formula  space group  system  theory  remark  result
a-Si3N4 surface bearing 4.3 NH2 groups and 4.3 NH groups per nm²  -  tetrakis(dimethylamido)titanium adsorbed on a full inhibitor layer of acetylacetone (enol) (bound by Hacac + NH2* → C5H7O2* + NH3; 3.4 per nm²), lateral cell area: 1.16 nm²  transition-state theory on ωB97M-V//r²SCAN+rVV10  not checked against measurements; one patch of a glass that a learned potential made; the slab has a lower form; with estimated vibrations  Arrhenius activation energy of molecular desorption (250 °C) 0.71 eV; log10 of the rate constant of molecular desorption in s⁻¹ (150 °C) 10.4; log10 of the rate constant of molecular desorption in s⁻¹ (250 °C) 12.0; log10 of the rate constant of molecular desorption in s⁻¹ (350 °C) 13.1
α-cristobalite SiO2(101) surface with 4.9 single silanol groups/nm²  -  reaction O-H* + Si2H6 → O-SiH2(SiH3)* + H2 (first ligand exchange), periodic cell with a 1.63 nm² cross section  r²SCAN+rVV10  -  zero-point correction to the activation barrier (from the adsorbed state) -0.09 eV; zero-point correction to the transition-state energy (relative to the separated reactants) -0.06 eV; zero-point correction to the adsorption energy before reaction 0.03 eV; zero-point correction to the reaction energy (from the separated reactants to the separated products) -0.15 eV
AlN(10-10), with one OH on each top Al and one H on each top N, after replacing 2.2 OH per nm² by Cl  -  lateral cell area of 0.93 nm²  r²SCAN+rVV10  from a provisional projection; the starting surface has a lower form  mean Cl-Al ICOHP (added Cl bonded to 1 Al) -7.11 eV; mean Cl-Al bond order ICOBI (added Cl bonded to 1 Al) 0.81
the gas-phase reaction CH3C(CH2)NH2 → CH3C(CH2)NH + H  -  -  r²SCAN+rVV10//PBE0-D3(BJ)  -  reaction enthalpy at 298 K 353.7 kJ/mol
the reaction Mo(NH)(OH)Cl* → Mo(NH)Cl* + OH* on Mo/N-terminated β-Mo2N(001)  -  -  rev-vdW-DF2  this method missed its lab check  activation barrier from the adsorbed reactant 0.63 eV
InAl7N8  Cm  substitutional carbon on the nitrogen site (C_N), chemically ordered alloy, 2a site, 4 Al neighbors, mean bond length 1.92 Å  DFT-HSE06  the host's gap may be too narrow; not checked against measurements  transition level above valence band (+1/0) 0.38 eV; transition level below conduction band (+1/0) 4.17 eV; transition level above valence band (0/-1) 1.56 eV; transition level below conduction band (0/-1) 2.99 eV
bare Ir(111)  -  Cl atom (bonded to 3 Ir of the surface) of reacted MoOCl4 (split into Cl3MoO (on Ir) and Cl (on Ir)), coverage 0.98 per nm²  r²SCAN ΔSCF on r²SCAN+rVV10 geometries  not checked against measurements; other products may be lower  core-level Cl 2p3/2 binding-energy shift (relative to Cl bonded to Mo in gaseous MoOCl4, after adding the adsorbate-free surface's work function) -1.51 eV; initial-state part of the Cl 2p3/2 shift (relative to Cl bonded to Mo in gaseous MoOCl4, after adding the adsorbate-free surface's work function) 1.34 eV; final-state (screening) part of the Cl 2p3/2 shift (relative to Cl bonded to Mo in gaseous MoOCl4, after adding the adsorbate-free surface's work function) -2.85 eV
osmium  P63/mmc  freestanding 1.24-nm-diameter nanowire oriented along the [0001] direction, 37-atom repeat unit, axial transport at 300 K, atomic-sphere projection  DFT-r2SCAN  magnetic here, unlike the bulk, perhaps spuriously; functionals differ widely on its moments; the k-mesh may miscount a channel  share of the ballistic conductance (on the undercoordinated atoms) 72.0 %
the reaction Ru(EtCp)* + H* → Ru* + EtCpH* on Al-terminated RuAl(100)  -  EtCpH: 1-ethylcyclopentadiene  rev-vdW-DF2  the saddle is only one stage's, and another may be higher; a much lower path may exist; DFT didn't follow the whole path  Ru-C distance in the transition state (breaking bond) 3.09 Å; C-H distance in the transition state (forming bond) 1.65 Å; magnitude of the transition state's imaginary frequency (rigid slab) 889 cm-1; net Bader charge on the adsorbate in the transition state -2.78 e; zero-point correction to the forward barrier -0.14 eV
α-Al2O3  R-3c  Ir on Al's site, in its lowest form at each charge  DFT-HSE06  not checked against measurements  lowest principal value of the elastic dipole (positive if it expands the crystal) (charge 0) 10.3 eV; middle principal value of the elastic dipole (positive if it expands the crystal) (charge 0) 11.1 eV; highest principal value of the elastic dipole (positive if it expands the crystal) (charge 0) 11.1 eV
clean W(110)  -  HfCl4 adsorbed on a full inhibitor layer of hexafluoroacetylacetone (enol) (bound by Hhfac → C5HO2F6* + ½ H2; 2.0 per nm²), lateral cell area: 1.48 nm²  rev-vdW-DF2//r²SCAN+rVV10  not checked against measurements  molecular adsorption energy (negative if bound) -0.48 eV
bare Pnma-NiSi(010) (shortest cell edge along b)  -  N atom (in C3H10AlN; bonded to 3 C and Al) of reacted AlH3(NMe3) (split into C3H11AlN (on Ni and Si) and H (on Si)), 0.89 nm⁻² coverage  PBEsol ΔSCF on r²SCAN+rVV10 geometries  not checked against measurements; the thin slab distorts; the surface is metastable, as it has a lower form; other products may be lower; the hole is probably overscreened in this small cell  core-level N 1s binding-energy shift (relative to N bonded to 3 C and Al in gaseous AlH3(NMe3), after adding the adsorbate-free surface's work function) -0.50 eV
hafnia  -  lattice O atom given an initial recoil energy, monoclinic baddeleyite, a < b < c, β = 99°, PKA coordinated by 4 Hf, 192-atom supercell at 0 K, recoil direction about 3° from [001] and 50° from the direction to a bonded neighbor, impact parameter 0.2 Å to the O atom 2.6 Å ahead, single trajectory at a PKA energy of 20.6 eV  r²SCAN molecular dynamics  may be off, as a trajectory didn't conserve energy well  distance of the struck atom from its site (at 314.03 fs) 2.46 Å; distance of the struck atom from its site (at 467.78 fs) 2.65 Å; distance of the struck atom from its site (at 704.02 fs) 2.34 Å
non-crystalline In–Ga–Zn oxide with [In]:[Ga]:[Zn] = 2:1:1  -  In atom (bonded to 6 O; 2.71 Å from the defect) at interstitial H (charge -1; as a hydroxyl; nearest metals Ga at 2.4 Å, In at 2.7 Å, In at 2.9 Å, Zn at 2.9 Å and In at 3.1 Å)  DFT-r2SCAN  such values missed their lab check, which had only other elements; a learned potential made the glass; the structure isn't a minimum in HSE06; it may ionize in a larger cell; metals trap two of the electrons, and in HSE06 such forms are almost never as stable as charge +1; includes a lasting rearrangement of the glass  quadrupole coupling C_Q of ¹¹⁵In -93 MHz; field-gradient asymmetry η 0.66
gaseous tris(dimethylamino)phosphine (P(NMe2)3)  -  P atom (bonded to 3 N), free gas-phase molecule  r²SCAN+rVV10  -  shortest bond length P-N 1.70 Å; longest bond length P-N 1.74 Å
ionization equilibrium [In(C4H4O6)(H2O)4]⁺ ⇌ H⁺ + [In(C4H4O6)(OH)(H2O)2] + H2O in aqueous media  -  ligand, in any protonation state: L-tartrate  LC-ωPBE-D3(BJ)/SMD//B3LYP-D4 with no outer waters and a literature proton hydration energy  the same calculation in ωB97M-V/SMD missed its lab check; the method's mean absolute error on like measurements is 4.1 log units  pKa at 25 °C 2.0